First-principles data

* first transition state in the aqueous oxidation of the Si-H bond of SiH-H on an edge of a ten-atom cage cut from silicon and capped with H, as on a (100) face (a cluster model of silicon) by H2O2 with NH3, 3 further explicit waters, etchant at 1 mol/L, its parts already together, multistep oxidation; at this point: Si-O forms: B3LYP-D4/C-PCM Si-H bond distance (bond to the leaving group) 1.482 Å, imaginary frequency (absolute value) 67 cm^-1, length of the forming Si–O bond 2.478 Å, angle between the forming bond and the leaving-group bond 70 deg
* second transition state in the aqueous oxidation of the Si-H bond of SiH(SiH3)F-H (a cluster model of silicon) by HO2⁻, 3 further explicit waters, etchant at 1 mol/L, multistep oxidation; at this point: H-O forms, Si-H breaks, O-O breaks and H transfer: B3LYP-D4/C-PCM Si-H bond distance (bond to the leaving group) 1.618 Å, imaginary frequency (absolute value) 718 cm^-1
* gas-phase formation of SiHCl2OCH2CH3 and H2 from SiH2Cl2 and CH3CH2OH by protonolysis: ωB97X-D3(BJ) r(Si–H) of the reacting bond in the first reactant 1.47 Å, BO_Mayer(Si–H) of the reacting bond in reactant 1 0.94, Hirshfeld charge q_Si in reactant 1 0.35 e, length of the hydrogen–oxygen bond that reacts in the second reactant 0.96 Å, Mayer bond order of the reacting H-O bond in the second reactant 0.98
* transition state in the aqueous cleavage of the Si-H bond of SiH2(CH3)-H (a cluster model of hydrogen-rich SiC or SiCO) by water, 3 further explicit waters, in pure water, direct path with no adduct; at this point: Si-O forms, Si-H breaks and 4 H transfers: B3LYP-D4/C-PCM Si-H bond distance (bond to the leaving group) 1.673 Å, imaginary frequency (absolute value) 658 cm^-1, length of the forming Si–O bond 1.840 Å, angle between the forming bond and the leaving-group bond 170 deg
* first transition state in the aqueous cleavage of the Si-H bond of Si(OH)-H on an edge of a ten-atom cage cut from silicon and capped with H, as on a (100) face (a cluster model of silicon) by water (helped by NH3), 3 further explicit waters, etchant at 1 mol/L, associative path; at this point: Si-O forms and H transfer: B3LYP-D4/C-PCM Si-H bond distance (bond to the leaving group) 1.497 Å, imaginary frequency (absolute value) 826 cm^-1, length of the forming Si–O bond 1.906 Å, angle between the forming bond and the leaving-group bond 85 deg
* second transition state in the aqueous cleavage of the Si-H bond of Si(SiH3)F2-H (a cluster model of silicon) by water (helped by NH3), 3 further explicit waters, etchant at 1 mol/L, associative path; at this point: Si-H breaks and H transfer: B3LYP-D4/C-PCM Si-H bond distance (bond to the leaving group) 1.949 Å, imaginary frequency (absolute value) 874 cm^-1
* reactant complex of the gas-phase oxidative addition Ir(hfac)(CO) + SiH2Cl2 → IrH(SiHCl2)(hfac)(CO), singlet; hfac: hexafluoroacetylacetonate: ωB97X-D3(BJ) Si-H bond length (bond that breaks during the reaction) 1.48 Å, MBO(Si–H) for the bond broken during the reaction 0.91, Ir–Si separation for the bond created by the reaction 2.52 Å, Ir-Si MBO (bond formed on reaction) 0.61, Ir–H separation for the bond created by the reaction 2.84 Å, Ir-H MBO (bond formed on reaction) 0.03
* intermediate in the aqueous oxidation of the Si-H bond of SiH3-H by H2O2 with NH3, 3 further explicit waters, etchant at 1 mol/L, its parts already together, multistep oxidation; at this point: adduct: B3LYP-D4/C-PCM Si-H bond distance (bond to the leaving group) 1.496 Å, length of the new Si-O bond 2.049 Å, entering group–reaction centre–leaving group bond angle 78 deg
* the transition state of the gas-phase protolysis SiHCl3 + CH3SH → SiCl3SCH3 + H2, singlet path: ωB97X-D3(BJ) Si-H distance (breaking bond) 1.65 Å, Mayer bond index of the breaking Si···H bond 0.60, H-S distance (breaking bond) 1.54 Å, Mayer bond index of the breaking H···S bond 0.55, length of the forming Si–S bond 2.28 Å, Mayer bond order between the bond-forming Si and S atoms 0.83
* first transition state in the aqueous cleavage of the Si-H bond of SiH(SiH3)(OH)-H (a cluster model of silicon) by HF, 3 further explicit waters, etchant at 1 mol/L, associative path; at this point: Si-F forms and 2 H transfers: B3LYP-D4/C-PCM Si-H bond distance (bond to the leaving group) 1.486 Å, imaginary frequency (absolute value) 551 cm^-1, length of the forming Si–F bond 1.972 Å, angle between the forming bond and the leaving-group bond 87 deg
* transition state of the gas-phase insertion SiH(N(CH3)2)3 + SiCl2 → CH3N(CH3)Si(N(CH3)2)(SiHCl2)N(CH3)CH3, along the singlet reaction coordinate: ωB97X-D3(BJ) Si-H distance (breaking bond) 1.79 Å, Mayer bond index of the breaking Si···H bond 0.32, Si···Si distance (forming bond) 2.48 Å, Mayer bond order (MBO) of the Si–Si bond being formed 0.60, length of the forming Si–H bond 1.62 Å, Mayer bond order between the bond-forming Si and H atoms 0.57
* second transition state in the aqueous cleavage of the Si-H bond of Si-H at a corner of a ten-atom cage cut from silicon and capped with H, as on a (111) face (a cluster model of silicon) by F⁻ with NH4⁺, 3 further explicit waters, etchant at 1 mol/L, its parts already together, associative path; at this point: Si-H breaks and H transfer: B3LYP-D4/C-PCM Si-H bond distance (bond to the leaving group) 2.170 Å, imaginary frequency (absolute value) 1164 cm^-1
* the first intermediate in the aqueous oxidation of the Si-H bond of Si(CH3)3-H (a cluster model of hydrogen-rich SiC or SiCO) by HO2⁻, 3 further explicit waters, etchant at 1 mol/L, multistep oxidation; at this point: adduct: B3LYP-D4/C-PCM Si-H bond distance (bond to the leaving group) 1.666 Å, length of the new Si-O bond 1.911 Å, entering group–reaction centre–leaving group bond angle 173 deg
* third transition state in the aqueous cleavage of the Si-H bond of SiH(CH3)2-H (a cluster model of hydrogen-rich SiC or SiCO) by F⁻, 3 further explicit waters, etchant at 1 mol/L, associative path; at this point: H transfer: B3LYP-D4/C-PCM Si-H bond distance (bond to the leaving group) 5.002 Å, imaginary frequency (absolute value) 1341 cm^-1
* intermediate in the aqueous oxidation of the Si-H bond of Si-H on the dimer of a nine-atom cage cut from Si(100) and capped with H (a cluster model of silicon) by H2O2 with NH3, 3 further explicit waters, etchant at 1 mol/L, its parts already together, multistep oxidation; at this point: adduct: B3LYP-D4/C-PCM Si-H bond distance (bond to the leaving group) 1.495 Å, length of the new Si-O bond 1.939 Å, entering group–reaction centre–leaving group bond angle 88 deg